| Crystal | Space group | Case | Theory | Remark | Result |
|---|---|---|---|---|---|
| Ca₃C₆ICl₅ | R3m, #160 | - | r2SCAN+rVV10 | - | B_0 43 GPa |
| LuFeCo | P4₁22, #91 | - | r²SCAN | - | volume per atom 15.2 Å³ per atom |
| CrRuAs | Pnma | - | GGA-PBE | - | computed bandgap energy 0.00 eV |
| Li4Mn2AgAs3 | Imm2 | - | r²SCAN | - | magnetization M 0.00 Bohr magnetons per atom |
| PtBrCl | Pmn21 | - | HSE | - | computed direct gap E_g^dir 2.77 eV |
| Mn2Os | Pnma | - | r²SCAN | - | maximum magnetic moment on an individual atom 3.42 Bohr magnetons; magnetic polarization J 0.00 T; absolute DOS spin polarization at E_F 0.0 %; energy by which FM order is favored over the best competing order -286 meV per magnetic atom |
| K₂CS₃·2H₂O | P1, #1 | - | r²SCAN | - | magnetization M 0.00 Bohr magnetons per atom |
| H₄P₂O₂ | P1, #1 | - | r2SCAN+D4 | - | magnetization M 0.00 Bohr magnetons per atom |
| NASICON-type lithium iron(III) phosphate | - | element: Li | r2SCAN+U | - | average lithium binding energy E_b 5.32 eV atom⁻¹; average potential vs. Li metal for complete Li removal 5.32 V; relative volume increase over the lattice with all lithium extracted 2.9 %; decomposition energy after full lithium extraction (negative if stable) 177 meV per atom; average voltage for full Li extraction 5.32 V |
| PbReO₄Cl | P6₃/m, #176 | - | HSE | - | computed bandgap energy 4.21 eV |
| Sr(OH)Cl·H₂O | Cm, #8 | - | r2SCAN+rVV10 | - | computed bandgap energy 5.34 eV |
| Rb₂CuCrCl₆ | P3̄m1, #164 | - | r2SCAN+U | - | magnetization M 0.00 Bohr magnetons per atom |
| dipotassium telluride | Fm3̄m, #225 | - | HSE | - | computed bandgap energy 2.92 eV |
| YbNi₄In | F4̄3m, #216 | - | r²SCAN | - | shear modulus 66 GPa; tensile modulus 171 GPa |
| CsU₂Se₆ | Immm, #71 | - | r²SCAN | the magnetic order is undecided | maximum magnetic moment on an individual atom 2.02 Bohr magnetons; magnetic polarization J 0.18 T; absolute DOS spin polarization at E_F 35 %; energy by which FM order is favored over the best competing order 0.0 meV per magnetic atom |
| Rb₂Mn₆Se₇ | C2/m, #12 | - | GGA-PBE | - | maximum magnetic moment on an individual atom 3.72 Bohr magnetons; magnetic polarization J 0.00 T; energy by which FM order is favored over the best competing order -514 meV per magnetic atom |
| La₄OsI₅ | C2/m, #12 | - | r2SCAN+rVV10 | - | formation energy -1.36 eV atom⁻¹ |
| Li₂VI₄ | Cmmm, #65 | - | HSE | - | computed direct gap E_g^dir 3.92 eV |
| Y₄Rh₄Si₇ | Cmcm, #63 | - | r²SCAN | - | calculated density 6.03 g/cm3; decomposition energy (negative if stable) 39 meV per atom; cohesive energy (E_coh) 5.76 eV atom⁻¹; N(E_F) 0.37 per eV per atom |
| rubidium pentafluoroantimonate(III) | I4mm, #107 | - | r²SCAN | - | volume per atom 20.5 Å³ per atom |
| CrNi3B4 | Pmc21 | - | r²SCAN | - | volume per atom 8.0 Å³ per atom |
| LuRu₂CP | Cmcm, #63 | - | r²SCAN | - | calculated density 9.83 g/cm3; decomposition energy (negative if stable) -1 meV per atom; cohesive energy (E_coh) 6.32 eV atom⁻¹; N(E_F) 0.30 per eV per atom |
| wurtzite manganous oxide | - | - | r2SCAN+U | - | m_e* 0.36 mₑ |
| K₂Au₃Tl | P6₃/mmc, #194 | - | r²SCAN | - | calculated density 9.52 g/cm3; decomposition energy (negative if stable) 99 meV per atom; cohesive energy (E_coh) 2.57 eV atom⁻¹; N(E_F) 0.39 per eV per atom |
| RbCoF₄ | P4/mmm, #123 | - | r2SCAN+U | - | magnetization M 0.00 Bohr magnetons per atom |
| RaBaCo₂O₆ | Pmc2₁, #26 | - | r²SCAN | - | volume per atom 15.7 Å³ per atom |
| Ga₄PbBi₅ | R3m, #160 | - | r²SCAN | - | computed bandgap energy 0.00 eV |
| Mn₃FeSnSb₃ | C2/c, #15 | - | r²SCAN | - | maximum magnetic moment on an individual atom 3.84 Bohr magnetons; magnetic polarization J 0.94 T; absolute DOS spin polarization at E_F 9 %; energy by which FM order is favored over the best competing order 44 meV per magnetic atom |
| Na₆VBr₈ | Fm3̄m, #225 | - | r2SCAN+U+rVV10 | the magnetic order is undecided | magnetization M 0.20 Bohr magnetons per atom |
| CH₉P₂O₂N | P1, #1 | - | r2SCAN+rVV10 | - | volume per atom 10.4 Å³ per atom |
| Cu₃MoO₆ | R3̄, #148 | - | a learned potential, on a structure that the potential relaxed and DFT didn't | - | volume of the MLFF-optimized structure without DFT optimization 10.87 Å³ per atom; E_f (MLIP energy and geometry, not DFT-relaxed) -1.014 eV atom⁻¹; ML-potential decomposition energy (negative if stable, structure relaxed by the potential and not by DFT) 249 meV per atom |
| SrSm2BeO5 | Pmc21 | - | HSE | - | calculated density 7.17 g/cm3; decomposition energy (negative if stable) -11 meV per atom |